{"formula": "Mg3Nb6O11(11-20)/HfSe3(001) junction", "xc": "r2SCAN+rVV10", "ideal work of separation (W_sep) [J/m^2]": 1.27, "minimum interfacial distance [angstrom]": 2.52, "dipole-induced potential shift at the interface [eV]": -1.08}
{"formula": "Cr3Si(111)/tetragonal MoO2(101) junction", "xc": "r2SCAN+rVV10", "ideal work of separation (W_sep) [J/m^2]": 3.74, "minimum interfacial distance [angstrom]": 1.74}
{"formula": "K2SO4(001)/ErNiSb(110) junction", "xc": "r2SCAN+rVV10", "ideal work of separation (W_sep) [J/m^2]": 0.57, "minimum interfacial distance [angstrom]": 2.31, "dipole-induced potential shift at the interface [eV]": -2.54}
{"formula": "cubic GeTe(110)/MgV2O6(001) junction", "xc": "r2SCAN+rVV10", "ideal work of separation (W_sep) [J/m^2]": 0.27, "minimum interfacial distance [angstrom]": 2.65, "dipole-induced potential shift at the interface [eV]": -0.35}